Simulation summary

| Formula | Space group | Case | measured | Functional | Theoretical band gap [eV] |
|---|---|---|---|---|---|
| Sb2S3 (diantimony trisulfide) | P21/c, No. 14 | -0.8% biaxial strain in the (010) plane | unstrained Sb2S3 (Pnma): band gap = 1.7 eV (0 K) | HSE06+D3(BJ) | 2.2 |
| InGa3AlSb5 | R3m, No. 160 | -1% biaxial strain in the (0001) plane | - | HISS | 0.9 |